ωB97X-D3(BJ) gives gaseous VMe2⁻ (quintet, anion of: dimethylvanadium) a Hirshfeld charge on the V atom of -0.15 e, a Hirshfeld charge on each methyl ligand of -0.43 e, a Hirshfeld spin population on the V atom of 3.79 and a Hirshfeld spin population on each methyl ligand of 0.1.
a mean-field microkinetic model on optB88-vdW//rev-vdW-DF2 (worse than guessing on published processes) predicts that thermal ALD of Mo3Si on Si-terminated Mo3Si(110) from MoF5, then SiH3N(CH3)2 (doses: 10 Pa for 2 s then 100 Pa for 10 s, with 5 s purges) (remark: this model missed its lab check; growth from the precursor alone may be false; some by-products' volatility is assumed; saturation is unsure, as dense layers rebuild the surface; self-limited growth, off the film's composition, with solid C favoured; the amount may depend on the film's assumed reach) has a net Mo growth per cycle (300 °C) of 14 atoms/nm², a net Si growth per cycle (300 °C) of 28 atoms/nm², a net Mo growth per cycle (400 °C) of 18 atoms/nm² and a net Si growth per cycle (400 °C) of 35 atoms/nm².
r2SCAN-D4//ωB97X-D3(BJ) gives gaseous AlMe(NH3) (name: ammine(methyl)aluminium) (remark: not checked against measurements) a vertical ionization energy of 6.33 eV and an adiabatic ionization energy of 6.03 eV.
HSE06 + Boltzmann transport with a constant mean free path predicts that PbTa3S6 (P63/mcm, no. 193) (r2SCAN structure) (remark: not checked against measurements) has a transverse orbital magnetoresistance Δρ/ρ (averaged over three axes, with field times mean free path at 100 T nm) of 1.7 %, a transverse orbital magnetoresistance Δρ/ρ (averaged over three axes, with field times mean free path at 1000 T nm) of 37 %, a longitudinal orbital magnetoresistance Δρ/ρ (averaged over three axes, with field times mean free path at 100 T nm) of 0.052 % and a longitudinal orbital magnetoresistance Δρ/ρ (averaged over three axes, with field times mean free path at 1000 T nm) of 0.34 %.
HISS predicts that an O vacancy near the interface of monoclinic HfO2(001) on amorphous SiO2 (2.2 Å into the amorphous SiO2 from interface 1, total charge 0, reaction: among the atoms of Si-Si + HF, a step that breaks Hf-F, O-Si, Si-F, Si-O and Si-H and forms Si-H and Si-F) (remark: one path at one site in one model; a more direct path may be much lower; not checked against measurements) has a forward barrier of 2.52 eV and a reverse barrier of 0.44 eV.
r2SCAN-D4//ωB97X-D3(BJ) predicts that the AlCl2(NH3) + Cl⁺ + 2e⁻ channel in the electron ionization of gas-phase AlCl3(NH3) (remark: not checked against measurements) has a thermochemical threshold energy at 0 K of 18.28 eV.
r2SCAN ΔSCF gives antisite Si on the C sublattice neighboring a C vacancy in 4H-SiC (4H polytype, charge +2, on the C site with 4 Si at 1.89 Å, atom: C with 4 Si at 1.81 to 1.94 Å, 3.1 Å from the defect) (remark: such values missed their lab check) a core-level C 1s binding-energy shift (relative to the same site in the perfect crystal) of 1.08 eV, a core-level C 1s binding-energy shift (relative to the mean over C's sites in the perfect crystal) of 1.05 eV, an initial-state part of the C 1s shift (relative to the same site in the perfect crystal) of 1.17 eV and a final-state (screening) part of the C 1s shift (relative to the same site in the perfect crystal) of -0.09 eV.
ωB97M-V/SMD//B3LYP-D4 gives the aqueous oxidation of the Si-Si bond of SiH3-SiH3 (a cluster model of silicon) by H2O2 with HCl (3 further explicit waters, etchant at 1 mol/L, its parts already together, an alternative to the lowest path found, multistep oxidation) (remark: this method missed its lab check) a Gibbs energy barrier at 25 °C (largest rise from the reactants or any minimum reached first) of 142.0 kJ/mol.
rev-vdW-DF2//r2SCAN+rVV10 predicts that the reaction O-H* + Hf(NMe2)4 → O-Hf(NMe2)3* + HNMe2 (Hf(NMe2)4 = tetrakis(dimethylamido)hafnium) at a full inhibitor layer of acetic acid (bound by AcOH + OH* → C2H3O2* + H2O; 4.1 per nm²), less one molecule per cell, on amorphous TiO2 with 4.1 OH per 100 Å² of surface (1.46 nm² cell) (remark: not checked against measurements; one patch of a glass that a learned potential made) has a reaction energy (from the separated reactants to the adsorbed products) of -2.22 eV and a reaction energy (from the separated reactants to the separated products) of -1.62 eV.
r2SCAN predicts that F on O's site next to interstitial H in HfO2 (Pca21) (in its lowest form at each charge) (remark: not checked against measurements) has a lowest principal value of the elastic dipole (positive if it expands the crystal) (charge -2, Fermi level at the valence band top) of 1.8 eV, a middle principal value of the elastic dipole (positive if it expands the crystal) (charge -2, Fermi level at the valence band top) of 9.9 eV and a highest principal value of the elastic dipole (positive if it expands the crystal) (charge -2, Fermi level at the valence band top) of 19.1 eV.
HSE06 predicts that intralayer Hf interstitial in free-standing monolayer 1T-HfSe2 (remark: a further charge may be stable) has a most stable charge with Fermi level in mid gap of 2 e, a highest stable charge of 2 e and a lowest stable charge of 0.00 e.
RPBE//r2SCAN+rVV10 predicts that the reaction S-H* + Hf(NMe2)4 → S-Hf(NMe2)3* + HNMe2 (first ligand exchange) on zinc-blende ZnS(110), with one H2S for each top Zn, a third of them split into SH and H (1.22 nm² cell) (remark: not checked against measurements; the reference surface relaxed to a lower form) has an adsorption energy before reaction (negative if bound) of 0.81 eV, a reaction energy (from the separated reactants to the separated products) of -0.26 eV, a reaction energy (from the separated reactants to the separated products, at the best site found) of -0.42 eV, a reaction energy (from the separated reactants to the adsorbed products, before desorption) of 0.40 eV and a desorption energy of the gaseous product of -0.66 eV.
r2SCAN+rVV10 gives Ta(110) with one in four surface atoms substituted by Mg (remark: the added element's arrangement is assumed) a d-band centre of top-layer Ta relative to the Fermi level of 1.16 eV.
LAK + Boltzmann transport with a constant relaxation time predicts that LaOsGe3 (I4mm) (r2SCAN structure) (remark: the same calculation in r2SCAN missed its lab check on Hall coefficients for a constant mean free path) has an ordinary weak-field Hall coefficient at 295 K (negative if electron-like) (field along a) of 3.58 ×10⁻¹⁰ m³/C, an ordinary weak-field Hall coefficient at 295 K (negative if electron-like) (field along c) of 4.37 ×10⁻¹⁰ m³/C and an ordinary weak-field Hall coefficient at 295 K (negative if electron-like) (averaged over directions) of 3.84 ×10⁻¹⁰ m³/C.
r2SCAN predicts that an extra Mg atom in amorphous SiO2 with one OH group to six Si (charge +1, mean over cells' lowest sites) (remark: this method missed its lab check; the glass is a bond-switching model) has a distance from Mg to its nearest atom of 2.10 Å.
PBEsol predicts that antipolar orthorhombic (Pbca) ZrO2 doped with 12.5 cat.% In, charge-compensated by oxygen vacancies on 3.12% of the O sites (stress-free, one quasi-random Zr28In4O62 cell) (remark: not checked against measurements) has a computed band gap (counting any defect levels) of 3.5 eV.
r2SCAN predicts that an O vacancy near the interface of amorphous Al2O3 on bixbyite In2O3(001) (0.1 Å into the amorphous Al2O3 from interface 1, total charge +2, reaction: H in the O vacancy + H on a nearby anion → the vacancy + H2) (remark: one path at one site in one model; an end point may not be fully relaxed; may include a change elsewhere in the stack; more than one step, with one saddle converged; the reactants have a lower arrangement; not checked against measurements) has a forward barrier of 0.10 eV.
rev-vdW-DF2//r2SCAN+rVV10 gives the reaction HfCp2Cl2 → C10H9Cl2Hf* + H* (by C-H scission; HfCp2Cl2 = dichlorobis(cyclopentadienyl)hafnium) at a full inhibitor layer of (dimethylamino)trimethylsilane (bound by SiMe3(NMe2) → SiC5H14N* + ½ H2; 1.9 per nm²) on bare Ru(0001) surface (1.57 nm² cell) (remark: not checked against measurements; the inhibitors move aside, over an unknown barrier) a reaction energy (from the separated reactants to the adsorbed products) of -0.69 eV.
r2SCAN + a Boltzmann size-effect model predicts that L12 ScRh3 ((001) top surface, current in that plane and perpendicular to [100], single crystal with fully diffuse surfaces) (remark: not checked against measurements; its bulk resistivity comes from a calculation that missed its lab check) has a thin-film resistivity at 295 K (5 nm thick) of 22.9 μΩ cm, a thin-film resistivity at 295 K (10 nm thick) of 18.5 μΩ cm and a thin-film resistivity at 295 K (20 nm thick) of 16.2 μΩ cm.
r2SCAN ΔSCF gives Au at a substitutional site neighboring the Si self-interstitial in diamond cubic Si (charge -1, atom: Si with 1 Au at 2.33 Å and 6 Si at 2.52 to 2.61 Å, part of the defect) (remark: such values missed their lab check; one k-point can split like atoms by about 0.3 eV; the frozen core may make Si's shifts 10 to 20% too large) a core-level Si 2p binding-energy shift (relative to the perfect crystal) of -0.24 eV, an initial-state part of the Si 2p shift (relative to the perfect crystal) of 0.00 eV and a final-state (screening) part of the Si 2p shift (relative to the perfect crystal) of -0.24 eV.
rev-vdW-DF2//r2SCAN+rVV10 gives the reaction C(CH3)3* → H* + CH2C(CH3)2(g) (β-hydride elimination; the group's β H atom goes to a surface Ge atom that is two bonds from its site) at the two atoms of one dimer (Ge-C(CH3)3 and Ge-H) on otherwise clean Si(001)-2×1, with its top layer of Ge (2.36 nm² cell) (remark: not checked against measurements; a state with two lone dangling bonds may have a lower, spin-polarized form; its electronic state is in doubt) a reaction energy (to the separated products) of 1.94 eV and a desorption energy of the gaseous product of 1.09 eV.
r2SCAN predicts that cation-deficient wurtzite Zn0.67Mg0.33O with 4.17% of cation sites vacant to compensate Hf on 4.17% of cation sites (stress-free, one quasi-random Zn28Mg16Hf2O48 cell) (remark: not checked against measurements) has a lattice constant a of 3.297 Å and a lattice constant c of 5.020 Å.
r2SCAN+rVV10 gives a C atom (bonded to 2 H and 2 C) of intact adsorbed EtCOOH on bare Mo(110) (coverage 0.89 per nm²) a shortest bond length C-H of 1.09 Å, a longest bond length C-H of 1.10 Å, a shortest bond length C-C of 1.50 Å, a longest bond length C-C of 1.52 Å and a height above the adsorbate-free surface's top heavy atom of 3.4 Å.
r2SCAN-D4//ωB97X-D3(BJ) predicts that the reaction ScH3(g) + e⁻ → ScH2⁺(g) + H(g) + 2e⁻ (remark: not checked against measurements; a ground state's spin is unsure) has a thermochemical threshold energy at 0 K of 9.63 eV.